DFT results

Task: estimate the r2SCAN+rVV10 result for the band of the free N-H stretch of hydrogen-bonded NH2 bonded to Hf and Si (one mode per cell) at the reacting site after the step N-HfCl3* + NH3 → N-HfCl2(NH2)* + HCl (earlier: HfCl4 binds at N-H and loses Cl as HCl) on β-Si3N4(0001) with NH2 and NH coverages of 6.0 and 6.0 nm⁻² (1.5 nm² surface cell) (remark: the product may have lower forms).
Answer: ⟨d⟩ of the stretching bonds 1.019 Å and bond-projected interatomic force constant in Cartesian coordinates 39.0 eV/Å²

Q: What does PBE0-D3(BJ) give for gaseous ScCl2(hmds) (hmds: bis(trimethylsilyl)amido)?
A: The interatomic distance between the central scandium atom and the chlorine atom of the ligand is 2.326 Å, the interatomic distance between the central scandium atom and the nitrogen atom of the ligand is 1.978 Å, the IAO net atomic charge on the central scandium atom is 1.29 e and the net atomic charge of the central scandium atom by Bader partitioning is 1.99 e.

Q: What does rev-vdW-DF2 give for one Ge atom filling a single Cu vacancy 1.0 Å beneath the Al-terminated (001) facet of CuAl2 (θ) (Ge displaced from the lattice site after relaxation)?
A: The height of the germanium atom over the uppermost atoms of the pristine surface is 1.06 Å, the shift of Ge from its lattice site is 2.04 Å, the distance between Ge and the closest Al atom is 2.59 Å, the net charge on germanium (Bader partitioning) is -1.40 e and the greatest distance moved by a host atom is 0.19 Å.

Q: What does r2SCAN+rVV10 give for the reaction Mg* + 2 Cl* + 2 PEt3(g) → Mg vacancy + MgCl2(PEt3)2(g) at a top Mg atom (originally bonded to 5 Cl) on (10-14) facet of MgCl2 (1.56 nm² supercell) (remark: not checked against measurements)?
A: The overall ΔE per removed atom is 1.00 eV.